Within GGA-PBEsol, the antipolar Pbca phase of Hf0.5Zr0.5O2 with 6.25% Ge substitution on the cation sublattice (in-plane cell vectors of the polar phase's (111) plane scaled by -2% biaxial strain, own orientation of lowest energy, one special quasi-random Hf15Zr15Ge2O64 cell) (remark: not checked against measurements) is found to have a shortest edge of the pseudocubic cell of 4.969 Å, a middle edge of the pseudocubic cell of 5.013 Å and a longest edge of the pseudocubic cell of 5.193 Å.

the tetragonal polymorph of HfO2 (P42/nmc) with tellurium replacing 6.25% of the host cations (0 GPa, Hf30Te2O64 quasirandom supercell, single configuration) was studied in DFT-LDA (remark: not checked against measurements; the tetragonal cell is distorted, and is tetragonal only on average), where its shortest edge of the pseudocubic cell equals 5.037 Å, its middle edge of the pseudocubic cell equals 5.043 Å and its longest edge of the pseudocubic cell equals 5.137 Å.

Within GGA-PBEsol, HfO2 + 6.25 at.% Al (cation basis), orthorhombic Pbca, antipolar, with 1.56% of O sites empty to balance the dopant charge (in-plane cell vectors of the polar phase's (001) plane scaled by 0% biaxial strain, own orientation of lowest energy, one special quasi-random Hf30Al2O63 cell) (remark: not checked against measurements) is found to have a shortest edge of the pseudocubic cell of 4.977 Å, a middle edge of the pseudocubic cell of 4.998 Å and a longest edge of the pseudocubic cell of 5.219 Å.

Within r²SCAN, tetragonal (P42/nmc) HfO2 with Ca on 6.25% of the cation sites and compensating vacancies on 3.12% of the O sites (clamped to the polar phase's (111) plane at -2% biaxial strain, in its own lowest orientation, one quasi-random Hf30Ca2O62 cell) (remark: not checked against measurements; the tetragonal cell is distorted, and is tetragonal only on average) is found to have a shortest edge of the pseudocubic cell of 5.078 Å, a middle edge of the pseudocubic cell of 5.110 Å and a longest edge of the pseudocubic cell of 5.134 Å.

HfO2 with the monoclinic P21/c structure and dual cation substitution by Al (6.25%) and Ta (6.25%) (in-plane cell vectors of the polar phase's (001) plane scaled by -2% biaxial strain, own orientation of lowest energy, one special quasi-random Hf28Al2Ta2O64 cell) was studied in GGA-PBEsol (remark: not checked against measurements), where its shortest edge of the pseudocubic cell equals 4.881 Å, its middle edge of the pseudocubic cell equals 5.125 Å and its longest edge of the pseudocubic cell equals 5.318 Å.

gadolinium and niobium co-doped tetragonal-phase Hf0.5Zr0.5O2 (P42/nmc), at 12.5% and 12.5% of cation sites, respectively (0 GPa, Hf12Zr12Gd4Nb4O64 quasirandom supercell, single configuration) was studied in r2SCAN+rVV10 (remark: not checked against measurements), where its shortest edge of the pseudocubic cell equals 5.109 Å, its middle edge of the pseudocubic cell equals 5.121 Å and its longest edge of the pseudocubic cell equals 5.200 Å.

tetragonal P42/nmc ZrO2 co-doped with Sc on 3.12% of cation sites and F on 1.56% of anion sites (0 GPa, Zr31ScO63F quasirandom supercell, single configuration) was studied in HSE (remark: not checked against measurements), where its shortest edge of the pseudocubic cell equals 5.076 Å, its middle edge of the pseudocubic cell equals 5.076 Å and its longest edge of the pseudocubic cell equals 5.202 Å.

Hf0.5Zr0.5O2 + 6.25 at.% La (cation basis), orthorhombic Pbca, antipolar, with 1.56% of O sites empty to balance the dopant charge (in-plane cell vectors of the polar phase's (001) plane scaled by -2% biaxial strain, own orientation of lowest energy, one special quasi-random Hf15Zr15La2O63 cell) was studied in GGA-PBEsol (remark: not checked against measurements), where its shortest edge of the pseudocubic cell equals 4.959 Å, its middle edge of the pseudocubic cell equals 5.166 Å and its longest edge of the pseudocubic cell equals 5.272 Å.